{"compound": "FeCoAl₂As₂ (iron cobalt aluminum arsenide)", "space_group": "#166", "system": "(112̄0) biaxial strain, ε = +1%", "method": "GGA-PBE", "magnetization M [μB per atom]": 0.07}
{"compound": "AgFeF₄ (silver iron fluoride)", "space_group": "#65", "system": "uniaxial [100] strain of -1%", "method": "GGA-PBEsol", "magnetization M [μB per atom]": 0.00}